DFT results

H_i in amorphous InGaZnO<sub>4</sub> (average for O sites with 3 In nearest neighbors) was studied in r²SCAN (remark: a learned potential made the glass; not checked against measurements), where its energy relative to the average O site, charge +1 equals -0.29 eV.